DFT results

crystal & symmetry & theory & atomic volume [Å^3/atom] \\
\hline
Rb3Ac2US6 & C2/m & r²SCAN+rVV10 & 31 \\